{"formula": "surface Mo vacancy on C11b MoSi2(112) with Si termination", "case": "lowest-energy surface reconstruction found within the (1×1) cell", "xc": "RPBE + transition-state theory with r²SCAN vibrations", "remark": "the same calculation in r2SCAN missed its lab check on pure metals' adatoms; its lowest form is Si vacancy plus Mo vacancy plus Si adatom; a lower path may exist; a lower form of the defect may exist; may depend on the cell's size; this form of the face wouldn't be stable in equilibrium", "log₁₀(D_⊥ / cm² s⁻¹) of the defect at 300 °C, perpendicular to [11-1]": -35.2}